First-principles data

Q: What does r2SCAN+D4 give for monoclinic GaIrTe4 in #10?
A: The density is 8.43 g/cm³, the energy above competing phases is 85 meV/atom and the states at Fermi level is 0.42 per eV per atom.

Q: What does DFT-r2SCAN give for Ba3Ga4O6(AsO4)2 in P321?
A: The density is 5.30 g/cm³, the energy above competing phases is 98 meV/atom and the cohesive energy is 4.97 eV/atom.

Task: estimate the DFT-PBEsol result for hexagonal Fe3SnGe2 in #191.
Answer: largest atomic moment 1.30 μB, magnetisation 0.00 T, size of the spin polarisation at Fermi level 0.00 % and lead of parallel spins over the best other order -11 meV per magnetic atom

Task: estimate the r2SCAN, of the electrons alone, at long wavelengths result for CeTh6ZrO16 in R-3m.
Answer: birefringence 0.022 and refractive index 2.221

Task: estimate the r2SCAN+rVV10 result for monoclinic ordered K0.25Na0.75GaTe2 in #4.
Answer: density 4.52 g/cm³, energy above competing phases 25 meV/atom and cohesive energy 2.99 eV/atom

Q: What does DFT-PBEsol give for trigonal Ta6CN2 in #149?
A: The density is 15.70 g/cm³, the energy above competing phases is -13 meV/atom and the states at Fermi level is 0.29 per eV per atom.

Task: estimate the r2SCAN+rVV10 result for monoclinic Na2MgSnS4 in #10.
Answer: bulk modulus 54 GPa

Q: What does DFT-r2SCAN give for monoclinic LiAgCuMg4In2AlS10 in #4?
A: The calculated band gap is 1.60 eV.